TASK run on a Ge vacancy near the interface of SiO2 on Si0.5Ge0.5(001) strained to Si, 6.4 Å into the Si0.5Ge0.5 from interface 1, at a site bonded to 2 Ge + 2 Si (remark: one site in one model; one charge is only metastable; the defect moves or rebonds away from this site; the same calculation in HSE06 missed its lab check) finished: transition level above valence band of Si0.5Ge0.5 (-3/-4) = 1.22 eV